First-principles data

formula; theory; remark; reaction energy E_rxn, non-interacting separate adsorbates [eV]
the reaction RuOF4* + Al* → RuOF3* + AlF* on Ru(0001); r²SCAN+rVV10//rev-vdW-DF2; this method puts whole depositions too far uphill; -2.05
the reaction NHNH* → NHN* + H* on Mo(111); rev-vdW-DF2; not checked against measurements; -0.48